Compound  Case  Functional  Remark  Reaction threshold energy from thermochemistry at 0 K [eV]
Cl-loss channel forming SnCl2Br⁻ in DEA to gaseous SnCl3Br  -  ωB97M-V//ωB97X-D3(BJ)  not checked against measurements  -0.53
the gas-phase ion-pair formation e⁻ + AsH(iPr) → AsH⁻ + iPr⁺ + e⁻  -  CCSD(T)//ωB97X-D3(BJ)  not checked against measurements  8.65
GaH2⁻ formation through loss of neutral NH3 in DEA to gaseous GaH2(NH3)  -  ωB97M-V//ωB97X-D3(BJ)  not checked against measurements  -0.52
the gas-phase dissociative ionization e⁻ + IrCp2 → IrCp + Cp⁺ + 2 e⁻  -  ωB97M-V//ωB97X-D3(BJ)  not checked against measurements  12.89
gas-phase ion-pair formation e⁻ + SiCl4(PMe3) → SiCl4⁻ + PMe3⁺ + e⁻  -  ωB97M-V//ωB97X-D3(BJ)  not checked against measurements  7.27
gas-phase dissociative electron attachment e⁻ + AlH2(OiPr) → AlH2 + OiPr⁻  -  r2SCAN-D4//ωB97X-D3(BJ)  not checked against measurements  3.06
the gas-phase dissociative electron attachment e⁻ + APTES → Si(OEt)3 + NH2CH2CH2CH2⁻  parent molecule: (3-aminopropyl)triethoxysilane  r2SCAN-D4//ωB97X-D3(BJ)  not checked against measurements  3.62
the gas-phase dissociative electron attachment e⁻ + n-C6H14 → nBu + C2H5⁻  parent molecule: hexane  B2GP-PLYP-D3(BJ)//ωB97X-D3(BJ)  not checked against measurements  3.96
the gas-phase dissociative ionization e⁻ + Si(OMe)3 → Si(OMe)2 + OCH3⁺ (rearranged) + 2 e⁻  -  PBE0-D3(BJ)//ωB97X-D3(BJ)  not checked against measurements  10.13
the gas-phase dissociative electron attachment e⁻ + GeH3(SiMe3) → GeH2(SiMe3) + H⁻  -  B2GP-PLYP-D3(BJ)//ωB97X-D3(BJ)  not checked against measurements  2.86
gas-phase ion-pair formation e⁻ + TiCp(OH) → Ti(OH)⁺ + Cp⁻ + e⁻  -  PBE0-D3(BJ)//ωB97X-D3(BJ)  not checked against measurements; an electronic state is unsure  9.15
dissociative electron ionisation of isolated GeCl2(NH2)2 (products: GeCl2(NH2), NH2⁺, 2 e⁻)  -  PBE0-D3(BJ)//ωB97X-D3(BJ)  not checked against measurements  14.57